First-principles data

Within r2SCAN, a (110) slab of ordered TaW0.5Mo0.5 [P4mm, tetragonal] (film thickness 6.8 Å) is found to have a work function of 4.75 eV.
Within r2SCAN+D3(BJ)-ATM+SOC, a 2D sheet of In3Se4 [R-3m, rhombohedral] (1 ML) (remark: doubtful) is found to have a work function of 5.09 eV.
Within r2SCAN, a (110) slab of Ti4MoNi [P4/mmm, tetragonal] (film thickness 4.4 Å) is found to have a work function of 4.21 eV.
A (001) slab of Au5Ag6Cu [Immm, orthorhombic] (film thickness 18.1 Å) was studied in PBEsol, where its work function equals 4.80 eV.
Within PBEsol, a (10-10) slab of V4In2CN [P-3m1, trigonal] (film thickness 10.3 Å) is found to have a work function of 3.79 eV.
A (10-10) slab of CoNi3 [R-3m, rhombohedral] (film thickness 4.2 Å) was studied in r2SCAN, where its work function equals 4.64 eV.
A (111) slab of PdZn3 [Pm-3m, cubic] (film thickness 4.4 Å) was studied in LDA, where its work function equals 4.74 eV.
Within r2SCAN, a (110) slab of Ca3CuN2O [P4/mmm, tetragonal] (film thickness 9.8 Å) is found to have a work function of 3.36 eV.
Within PBEsol, a film, in (010) orientation, of TiCoNi2Al2 (thickness t ≈ 12 Å (ordered-cell indices), Ge substitution at the outermost Al sites) is found to have a work function of 4.80 eV.
The (010) surface of Ba3Ag4Sn2 [C2/m] (4.8 Å film) was studied in PBEsol, where its work function equals 2.86 eV.
Within r2SCAN+SOC, a (110) slab of MgLa3Al2 [P4/mmm, tetragonal] (film thickness 7.9 Å) is found to have a work function of 3.15 eV.
A (110) slab of Ta2Ni3 [P4/nmm, tetragonal] (film thickness 4.4 Å) was studied in HSE06, where its work function equals 4.52 eV.
Within PBEsol, a (110) slab of quaternary Heusler CrFeCoGe [F-43m, cubic] (film thickness 8.0 Å) (remark: doubtful) is found to have a work function of 4.72 eV.
Within TM, a (110) slab of Ag2In3 [C2/m, monoclinic] (film thickness 9.0 Å) is found to have a work function of 3.96 eV.
The (10-10) surface of W2Fe3P [P63/mmc] (12.3 Å film) was studied in HSE06, where its work function equals 4.57 eV.
Within HSE06, a (110) slab of LaY4Ag [P4/mmm, tetragonal] (film thickness 10.1 Å) is found to have a work function of 2.80 eV.